DFT results

compound	space group	system	method	minimum Br–C interatomic distance in charge state +2 [angstrom]	bromine displacement from the lattice site in the +2 charge state [angstrom]	minimum Br–Si interatomic distance in charge state 0 [angstrom]	bromine displacement from the lattice site in the 0 charge state [angstrom]
Si2CN4	Aea2	Br on N's site, on the 8b site with 1 C neighbours at a mean 1.21 Å	r²SCAN	1.74	1.68	2.21	0.82